First-principles data

Q: What does RPBE + transition-state theory with r2SCAN vibrations give for an adatom of silicon on the C40 NbSi2(11-20) surface terminated by both niobium and silicon (bulk-truncated surface, most stable termination) (remark: the same calculation in r2SCAN missed its lab check on pure metals' adatoms; this ideal face wouldn't be stable in equilibrium)?
A: The log10 of the surface-defect hopping diffusivity in cm²/s at 300 °C, transverse to [001] is -10.6.